When tetragonal Zr2InSb2 (P4/mbm) is calculated with r2SCAN, the Zr 4d partial density of states at the Fermi level per eV per Zr atom is 0.84, the In 5s partial density of states at the Fermi level per eV per In atom is 0.014, the In 5p partial density of states at the Fermi level per eV per In atom is 0.47, the Sb 5s partial density of states at the Fermi level per eV per Sb atom is 0.012 and the Sb 5p partial density of states at the Fermi level per eV per Sb atom is 0.13.
We ran r2SCAN+U on triclinic NiV9O15 (P-1) and found that its computed electronic band gap is 0.00 eV.
We ran r2SCAN on monoclinic RhV2Se4 (C2/m) and found that its average Bader volume of Rh is 15.4 Å3, its average Bader volume of V is 10.6 Å3 and its average Bader volume of Se is 23.6 Å3.
We ran r2SCAN+rVV10 on orthorhombic K2CuSb (Cmcm) and found that its hole effective mass along c is 1.6 m_e, its hole effective mass along [100] is 2.0 m_e and its hole effective mass along the b axis is 2.2 m_e.
We ran r2SCAN on rhombohedral YRh3 (R-3m) and found that its K_0 is 180 GPa.
We ran r2SCAN on orthorhombic ZnGaF5 (Immm) and found that its hole effective mass along c is 1.3 m_e, its hole effective mass along [100] is 2.3 m_e and its hole effective mass along the b axis is 4.8 m_e.
We ran r2SCAN+rVV10 on cubic K2LiEuI6 (Fm-3m) and found that its heat of formation is -1.43 eV/atom.
When orthorhombic ZnFeO(AsO4) (P2_12_12_1) is calculated with r2SCAN+U, the average Bader volume of Zn is 11.7 Å3, the average Bader volume of Fe is 7.8 Å3, the average Bader volume of As is 7.7 Å3 and the average Bader volume of O is 14.9 Å3.